Calculations on CsBaSb (space group P63/mmc) with PBEsol yield a formation energy of -0.80 eV per atom.
Calculations on Zr2SiGe3 (space group Amm2) with SCAN (remark: doubtful: it includes the strain energy of another functional's geometry) yield a formation energy of -0.38 eV per atom.
Calculations on Pd4Si (space group Cmmm) with PBEsol yield a formation energy of -0.48 eV per atom.
Calculations on BaPtGaSn2 (space group I4mm) with LDA (remark: doubtful: it includes the strain energy of another functional's geometry) yield a formation energy of -0.74 eV per atom.
With SCAN, we obtain for PdPtTe2 (space group P-3m1) (1 + 1 superlattice) a formation energy of -0.38 eV per atom.
Calculations on MoWCoNi (space group P4/nmm) (m/n superlattice, m = 1, n = 1) with HSE06 (remark: doubtful: it includes the strain energy of another functional's geometry) yield a formation energy of 0.14 eV per atom.
Calculations on HfLi2Ag2Hg (space group Cm) with PBEsol yield a formation energy of -0.06 eV per atom.
Calculations on Ta8MnFeP2 (space group P4/m) (m/n superlattice, m = 2, n = 2) with MACE-MPA-0 (machine-learned potential) yield a formation energy of -0.41 eV per atom.
With MACE-MPA-0 (machine-learned potential), we obtain for KRbTiCl5 (space group Pmmm) (1 + 1 superlattice) a formation energy of -1.92 eV per atom.
With PBEsol, we obtain for TaRhCuPt3 (space group R3m) a formation energy of -0.22 eV per atom.
Calculations on SrPtSi2Ge (space group I4mm) with PBEsol yield a formation energy of -0.71 eV per atom.
With r2SCAN, we obtain for ordered Cd0.5Hg0.5Se0.5S0.5 (space group R3m) (m/n superlattice, m = 1, n = 1) a formation energy of -0.37 eV per atom.
With MACE-MPA-0 (machine-learned potential), we obtain for AuAg (space group R-3m) a formation energy of -0.04 eV per atom. In the lab, Ag0.5Au0.5 (alloy, Fm-3m) shows a formation enthalpy of -0.95 kcal/mol (solid solution).
Calculations on ordered KAu2As0.5P0.5 (space group I-4) (m/n superlattice, m = 1, n = 1) with HSE06 (remark: doubtful) yield a formation energy of -0.38 eV per atom.
Calculations on ScPtPdZn (space group I-4m2) with PBEsol yield a formation energy of -0.90 eV per atom.
Calculations on CuInBr4 (space group I-4) with PBEsol yield a formation energy of -0.76 eV per atom.
With r2SCAN, we obtain for YbNi2As2 (space group I4/mmm) a formation energy of -0.79 eV per atom.
Calculations on Cs2BiSbTe4 (space group Pm) (1 + 1 superlattice) with PBEsol yield a formation energy of -0.56 eV per atom.
Calculations on Sr2FeCuO4 (space group C2/m) (m/n superlattice, m = 2, n = 2) with HSE06 (remark: not the ground state; doubtful: it includes the strain energy of another functional's geometry) yield a formation energy of -1.98 eV per atom.
With TM, we obtain for TaNbCo4 (space group Pmma) (2 + 2 superlattice) a formation energy of -0.18 eV per atom.
Calculations on WPt (space group Pmma) with RPA@r2SCAN yield a formation energy of -0.26 eV per atom.
With HSE06, we obtain for LaVN2 (space group P4/mmm) a formation energy of -1.22 eV per atom.
Calculations on Rb2CaMgSb2 (space group P-4m2) with HSE06 yield a formation energy of -0.78 eV per atom.
With rMS-RPBEl, we obtain for B19 TiAu martensite (remark: doubtful) a formation energy of -0.55 eV per atom.